Calculated properties

crystal & symmetry & functional & formation energy [eV per atom] \\
\hline
Sc2Se & P-3m1, No. 164 & r2SCAN meta-GGA & -1.2 \\
V6CaO16 & Pm, No. 6 & r2SCAN meta-GGA & -2.6 \\